{"compound": "(110) gamma-copper(I) iodide surface", "space_group": "F-43m, #216", "system": "film thickness 8.4 Å", "method": "r2SCAN", "IP [eV]": 4.82, "observed": "CuI (F-43m): ionisation energy 6 eV (photoemission threshold)"}
{"compound": "(010) LuYO4 surface", "space_group": "Cm, #8", "system": "film thickness 7.3 Å", "method": "r2SCAN", "IP [eV]": 4.42}
{"compound": "(100) Mg4MnSTe4 surface", "space_group": "I-4, #82", "system": "film thickness 9.8 Å", "method": "PBEsol", "IP [eV]": 5.12}
{"compound": "(010) Ga2AlB2As5 surface", "space_group": "Cm, #8", "system": "film thickness 3.7 Å", "method": "PBEsol", "IP [eV]": 5.46}
{"compound": "GaAlN2", "space_group": "Pna21", "system": "(010) surface, 12.6 Å film", "method": "HSE06", "IP [eV]": 6.58}
{"compound": "MgCd4Se2Te3", "space_group": "R3m", "system": "(11-20) surface, 8.9 Å film", "method": "HSE03", "IP [eV]": 5.95}
{"compound": "Sn3S4Se2", "space_group": "C2/m, #12", "system": "ultrathin sheet, 1 monolayer", "method": "HSE06@PBE", "IP [eV]": 6.70}
{"compound": "(100) Ga2STe2 surface", "space_group": "Imm2, #44", "system": "film thickness 8.2 Å", "method": "LDA", "IP [eV]": 5.50}
{"compound": "(001) SrSnF6 surface", "space_group": "Fm-3m, #225", "system": "film thickness 8.7 Å", "method": "r²SCAN+D3(BJ)", "IP [eV]": 9.67}
{"compound": "(110) ordered Cs0.2Rb0.8Br surface", "space_group": "I4/mmm, #139", "system": "film thickness 6.9 Å", "method": "vdW-DF-C09", "IP [eV]": 5.53}
{"compound": "(010) PbSnSTe surface", "space_group": "P21/m, #11", "system": "film thickness 6.5 Å", "method": "HSE06", "IP [eV]": 4.70}
{"compound": "(11-20) ordered Mg0.2Cd0.4Hg0.4Te surface", "space_group": "R3m, #160", "system": "film thickness 9.2 Å", "method": "r2SCAN", "IP [eV]": 5.46}
{"compound": "In2Al2NP3", "space_group": "P3m1", "system": "(11-20) surface, 5.8 Å film", "method": "mTASK", "IP [eV]": 5.43}
{"compound": "HfPt3Se8", "space_group": "C2/m, #12", "system": "ultrathin sheet, 2 layers thick", "method": "r²SCAN+D3(BJ)", "IP [eV]": 5.50}
{"compound": "(100) CsHSe surface", "space_group": "P21/m, #11", "system": "film thickness 9.5 Å", "method": "PBEsol", "IP [eV]": 4.11}
{"compound": "(001) LiCaAs surface", "space_group": "Pnma, #62", "system": "film thickness 15.7 Å", "method": "LDA", "IP [eV]": 2.86}